First-principles data

Q: What does PET-OMAD-S (machine-learned potential) give for a 2D form of InSb₃Te₆?
A: The formation energy is -0.13 eV per atom.